Calculations on manganese on the gallium site adjacent to lithium on the gallium site in wurtzite GaN (P6_3mc) (charge -2, spin 2, about Cs symmetry, nucleus: Ga with 4 N at 1.92 to 1.96 Å, 3.2 Å from the atom with the most spin, mean of 2 alike) with PBEsol on HSE06 geometries yield a ⁶⁹Ga quadrupole coupling constant of -5.60 MHz and a N↑ − N↓ in the atom's Voronoi cell of 0.015 electrons.

With HSE, we obtain for iron on the gallium site adjacent to carbon on the oxygen site in beta-Ga2O3 (C2/m) (charge +3, spin 2, on the Ga site with 6 O at a mean 2.00 Å and the O site with 3 Ga at a mean 1.87 Å, about Cs symmetry, nucleus: Ga with 5 O at 1.88 to 2.03 Å, 3.52 Å from the atom with the most spin, mean of 2 alike) a ⁶⁹Ga quadrupole coupling constant of 21.6 MHz, an EFG asymmetry parameter η of 0.42, a N↑ − N↓ in the atom's Voronoi cell of 0.004 electrons, a PAW-sphere s spin population of the atom of 0.002 electrons, an atomic p spin population ρ_p (PAW sphere) of 0.002 electrons and a N_d↑ − N_d↓ in the atom's PAW sphere of 0.001 electrons.

Calculations on gallium on the magnesium site adjacent to fluorine on the oxygen site in B1 MgO (charge +1, spin 1/2, about C4v symmetry, nucleus: Ga with 5 O at 1.94 to 2.15 Å, part of the defect and with the most spin) with r²SCAN on HSE06 geometries (remark: this charge is never the stable one) yield a ⁶⁹Ga quadrupole coupling constant of -23.3 MHz and a N↑ − N↓ in the atom's Voronoi cell of 0.414 electrons.

Calculations on lithium at an interstitial site adjacent to gallium on the silicon site in low quartz (SiO2) (charge -1, spin 1/2, about C1 symmetry, nucleus: Ga with 4 O at 1.85 to 2.11 Å, part of the defect and with the most spin) with PBEsol on HSE06 geometries (remark: this charge is never the stable one) yield a ⁶⁹Ga quadrupole coupling constant of 27.7 MHz and a N↑ − N↓ in the atom's Voronoi cell of 0.407 electrons.

With DD-PBE0 on HSE06 geometries, we obtain for a vacant oxygen site adjacent to gallium on the zirconium site in m-ZrO2 (charge 0, spin 1/2, on the O site with 3 Zr at a mean 2.09 Å, about C1 symmetry, nucleus: Ga with 5 O at 1.91 to 2.10 Å, part of the defect, 4.29 Å from the atom with the most spin) (remark: this charge is never the stable one) a ⁶⁹Ga quadrupole coupling constant of 28.6 MHz and a N↑ − N↓ in the atom's Voronoi cell of 0.108 electrons.